Simulation summary

1. HCOO on Ru(10-15) in the presence of preadsorbed acac (1.8 ligands/nm²), 1.69 nm² cell, acac: acetylacetonate: optB88-vdW//rev-vdW-DF2 (remark: the same calculation in rev-vdW-DF2 missed its lab check on clean surfaces; the clean surface's cell may differ in width) ΔΔE_ads vs. clean surface (positive = weaker binding) -0.12 eV